Calculated properties

DFT-r2SCAN predicts that Zn segregated at the Σ5 (310)[001] symmetric tilt grain boundary in bcc W (most stable site, one solute atom per 0.79 nm²) has a r_min(Zn–W) measured from the solute of 2.58 Å, a net Bader charge of the Zn solute of -0.16 e and a Voronoi atomic volume of segregated Zn of 16.6 Å³.